First-principles data

| Crystal | Space group | Method | Remark | Result |
|---|---|---|---|---|
| In4Rb3Se4Tl | #8 | hybrid DFT (HSE06) | doubtful: the cell and its end members may not have kept one structure | RbInSe–TlInSe mixing energy (Cmcm endmembers as reference) -6.577 meV atom⁻¹ |
| Li3OPSe3 | #8 | MACE-MPA-0 (machine-learned potential) | without LO-TO splitting | highest Γ-point phonon frequency 878 cm-1 |